| formula | space group | case | method | remark | energy of substitution [eV] |
|---|---|---|---|---|---|
| Cu2ZnGeTe4 | I-42m | P substitutional on Ge, substitution level 1/4 | SevenNet-l3i5 (machine-learned potential) | - | 0.66 |
| chalcopyrite AgGaSe2 | - | Cd substitutional on Ag, substitution level 1/8 | MS1 | - | 0.29 |
| Fe2Si3 | P-3m1 | Al substitutional on Fe, substitution level 1/18 | PET-OMat-S (machine-learned potential) | - | 1.22 |
| V9Se8 | P1 | Bi substitutional on Se (site 2 of 8), substitution level 1/16 | mBEEF | doubtful: it includes the strain energy of another functional's geometry | 2.11 |
| Zn3Ta2O8 | C2/c | Bi substitutional on Zn (site 1 of 2), substitution level 1/6 | DFT (r2SCAN) | - | 3.51 |
| Ag5Al3 | P-4m2 | Si substitutional on Al (next to 8 Ag and 4 Al), substitution level 1/12 | PET-OMAD-S (machine-learned potential) | - | 0.72 |
| SrCaAuN | P21/m | Ba substituting for Ca, 1 in 8 | DFT (PBEsol) | - | 1.08 |
| PtAs | P-3m1 | Ni substituting for Pt, 1 in 18 | TM | doubtful: it includes the strain energy of another functional's geometry | 0.52 |
| Ta8Pt | Fmmm | W substitutional on Ta (next to 8 Ta), substitution level 1/32 | PET-OMat-S (machine-learned potential) | - | -0.15 |
| NbIr | P4/mmm | Ag substitutional on Nb, substitution level 1/16 | optPBE-vdW | - | 1.78 |
| Heusler Co2MnGa | Fm-3m | Zn substituting for Co, 1 in 16 | DFT (r2SCAN) | - | 0.04 |
| Sc3GaAl2N6 | P3m1 | O substitutional on N (site 6 of 6), substitution level 1/18 | DFT (r2SCAN) | - | -0.92 |